Compound, Space group, System, Method, Remark, Result
monoclinic ordered SnTe0.5Se1.5, #6, -, r2SCAN+rVV10, -, average second-order on-site IFC of Sn atoms 130 N/m; average second-order on-site IFC of Te atoms 95 N/m; average second-order on-site IFC of Se atoms 93 N/m
orthorhombic Al2CaS4, #62, -, DFT-r2SCAN, -, 1D u_rms(Ca) at 298 K 0.100 Å; 1D u_rms(Al) at 298 K 0.096 Å; 1D u_rms(S) at 298 K 0.093 Å
rhombohedral Pd2KO3, #166, -, HSE06 with spin–orbit coupling, -, intrinsic Seebeck coefficient at 900 K 230 μV K⁻¹
triclinic AlGaZnTeSe3, #1, hole carriers, r2SCAN with spin–orbit coupling, -, (S²σ/τ)_max at room temperature 11 ×10¹⁰ W/(m K² s); (S²σ/τ)_max at T = 600 K 30 ×10¹⁰ W/(m K² s); (S²σ/τ)_max at T = 900 K 46 ×10¹⁰ W/(m K² s)
orthorhombic Mg7Ba6H26, #71, hole carriers, r2SCAN with spin–orbit coupling, -, thermoelectric power at 900 K and a carrier density of 1e+18 cm⁻³ 701 μV K⁻¹; thermoelectric power at 900 K and a carrier density of 1e+19 cm⁻³ 502 μV K⁻¹; thermoelectric power at 900 K and a carrier density of 1e+20 cm⁻³ 303 μV K⁻¹; thermoelectric power at 900 K and a carrier density of 1e+21 cm⁻³ 97 μV K⁻¹
monoclinic SnCdCu2Se3S, #8, -, DFT-r2SCAN, -, vibrational contribution to the free energy at 50 K 26 meV atom⁻¹; vibrational contribution to the free energy at 100 K 20 meV atom⁻¹; vibrational contribution to the free energy at 200 K -4 meV atom⁻¹; vibrational contribution to the free energy at 298 K -39 meV atom⁻¹; vibrational contribution to the free energy at 600 K -189 meV atom⁻¹; vibrational contribution to the free energy at 1000 K -449 meV atom⁻¹
orthorhombic ZrZnSr2S5, #36, mobile electrons, r2SCAN with spin–orbit coupling, -, thermoelectric power at 600 K and a carrier density of 1e+18 cm⁻³ -588 μV K⁻¹; thermoelectric power at 600 K and a carrier density of 1e+19 cm⁻³ -390 μV K⁻¹; thermoelectric power at 600 K and a carrier density of 1e+20 cm⁻³ -196 μV K⁻¹; thermoelectric power at 600 K and a carrier density of 1e+21 cm⁻³ -42 μV K⁻¹
aluminogermanate sodalite Al3Na4Ge3O12I, -, at 600 kelvin, DFT-r2SCAN, -, heat-carrier mean free path (median) 22 nm; κ-weighted median phonon speed 2.2 km s⁻¹; median lifetime of the phonons responsible for heat conduction 8.7 ps
low-temperature V3O5, -, -, r2SCAN+U, -, highest phonon frequency ω_max 750 cm^-1; average phonon frequency ⟨ω⟩ 390 cm^-1; Debye temperature θD from the average phonon frequency 749 K; largest gap in the vibrational density of states (VDOS) 27 cm^-1; zero-point energy 72.6 meV atom⁻¹; cv at 298 K 0.634 kJ/(kg K)
orthorhombic AlAgTeS, #24, -, DFT-HSE06, -, ε_inf 6.21; refraction index 2.49; optical anisotropy Δn 0.067; reflectance in the transparent region below the gap 0.183; high-frequency polarizability α∞ 15.3 Å³ per formula unit
monoclinic SrGeV2O8, #15, hole carriers, r2SCAN with spin–orbit coupling, -, thermoelectric power at 900 K and a carrier density of 1e+18 cm⁻³ 805 μV K⁻¹; thermoelectric power at 900 K and a carrier density of 1e+19 cm⁻³ 607 μV K⁻¹; thermoelectric power at 900 K and a carrier density of 1e+20 cm⁻³ 408 μV K⁻¹; thermoelectric power at 900 K and a carrier density of 1e+21 cm⁻³ 211 μV K⁻¹
SiBPN4, R3, -, DFT-r2SCAN, without LO-TO splitting, highest phonon wavenumber at q = 0 (without LO–TO splitting) 1391 cm^-1
tetragonal Au2CaF8, #97, -, DFT-r2SCAN, -, ordinary index of refraction no (E ⊥ c) 1.577; refractive index nc (E ∥ c) 1.633
BaAg2SiSe4, I222, -, r2SCAN and r2SCAN+rVV10, signs depend on the cell's orientation, electro-optic coefficient r41 -3.17 pm/V; electro-optic coefficient r52 -3.00 pm/V; electro-optic coefficient r63 -1.98 pm/V
monoclinic PdBr2, #15, -, r2SCAN+rVV10 and r2SCAN, -, strongest infrared line wavenumber 238 cm^-1; IIR of the strongest band 54.0 km/mol; total infrared absorption intensity 77.9 km/mol; highest LO frequency of the IR-active modes 264 cm^-1
tetragonal Si2BAs, #122, -, r2SCAN with spin–orbit coupling, "The undoped crystal's own electrons and holes change the coefficient by 10 μV/K or more up to 10¹⁸ per cm³ at 300 K, up to 10¹⁹ at 600 K and up to 10²⁰ at 900 K, and the second set's often at heavier doping and lower temperature too. Those values hang on the gap, and on giving electrons and holes the same relaxation time. r2SCAN usually makes a gap too narrow. HSE06 gives these bands a gap of 0.58 eV", undoped electrical conductivity over relaxation time along the a axis at room temperature 0.029 ×10¹⁸ per Ω m s; undoped electrical conductivity over relaxation time along the a axis at 600 K 0.89 ×10¹⁸ per Ω m s; undoped electrical conductivity over relaxation time along the a axis at 900 K 3.7 ×10¹⁸ per Ω m s; intrinsic c-axis conductivity normalised by the relaxation time τ at room temperature 0.011 ×10¹⁸ per Ω m s; intrinsic c-axis conductivity normalised by the relaxation time τ at 600 K 0.33 ×10¹⁸ per Ω m s; intrinsic c-axis conductivity normalised by the relaxation time τ at 900 K 1.4 ×10¹⁸ per Ω m s